At the DFT-HSE06 level, Tc$_{2}$SrBaO$_{6}$ [No. 194] shows an enthalpy of formation of -2.22 eV per atom.
At the r2SCAN+rVV10 level, WSnZnSe$_{5}$ [No. 1] shows an enthalpy of formation of -0.56 eV per atom.
At the HSEsol level, PaRbS$_{3}$ [No. 140] shows an enthalpy of formation of -1.74 eV per atom.
At the DFT-r2SCAN level, Ca$_{2}$K$_{2}$NClF$_{2}$ [No. 166] shows an enthalpy of formation of -2.35 eV per atom.
According to DFT-r2SCAN, AlPO$_{4}$ [No. 62] has an enthalpy of formation of -2.84 eV per atom. As measured, AlPO4 (phase not stated) has a formation enthalpy of -1733 kJ/mol (298 K).
At the DFT-r2SCAN level, Be$_{2}$FeB$_{2}$ [No. 12] shows an enthalpy of formation of 0.03 eV per atom.
At the HSE06+D3 level, (C$_{2}$H$_{5}$ON)(As$_{4}$O$_{6}$) [No. 5] shows an enthalpy of formation of -0.83 eV per atom.
According to DFT-r2SCAN, MoZn$_{2}$O$_{5}$ [No. 2] has an enthalpy of formation of -1.84 eV per atom.
At the DFT-r2SCAN level, MnLiP [No. 55] shows an enthalpy of formation of -0.74 eV per atom.
At the DFT-r2SCAN level, Mo3C2H [P-62m] shows an enthalpy of formation of 0.20 eV per atom.
At the r2SCAN+U level, Au$_{2}$Mn$_{2}$O$_{5}$ [No. 11] shows an enthalpy of formation of -1.24 eV per atom.
According to DFT-r2SCAN, SnAuMnNbSi [No. 26] has an enthalpy of formation of -0.35 eV per atom.
According to r2SCAN+rVV10, NbInBiTe$_{5}$ [No. 1] has an enthalpy of formation of -0.38 eV per atom.
At the r2SCAN+rVV10 level, Au2(O2)F6 [Ibam] shows an enthalpy of formation of -0.91 eV per atom.
According to r2SCAN+rVV10, Hg$_{2}$Cu$_{2}$O$_{5}$ [No. 2] has an enthalpy of formation of -0.53 eV per atom.
According to DFT-HSE06, Sc$_{2}$Sr$_{3}$O$_{6}$ [No. 64] has an enthalpy of formation of -3.19 eV per atom.
According to DFT-r2SCAN, Mo$_{2}$TaC$_{2}$ [No. 185] has an enthalpy of formation of -0.33 eV per atom.
According to r2SCAN+rVV10, TiZnSb$_{2}$O$_{6}$ [No. 2] has an enthalpy of formation of -2.06 eV per atom.
According to r2SCAN+rVV10, TiGeMoS$_{4}$ [No. 156] has an enthalpy of formation of -0.93 eV per atom.
According to DFT-r2SCAN, Fe$_{6}$CN$_{3}$ [No. 1] has an enthalpy of formation of 0.14 eV per atom.
At the DFT-r2SCAN level, RhAl$_{2}$O$_{5}$ [No. 15] shows an enthalpy of formation of -2.37 eV per atom.
At the r2SCAN+rVV10 level, YCF$_{7}$ [No. 4] shows an enthalpy of formation of -3.12 eV per atom.
At the rev-vdW-DF2 level, GeSb$_{4}$Te$_{6}$S [No. 164] shows an enthalpy of formation of -0.14 eV per atom.
According to r2SCAN+rVV10, Fe$_{3}$CrAs$_{3}$ [No. 12] has an enthalpy of formation of -0.12 eV per atom.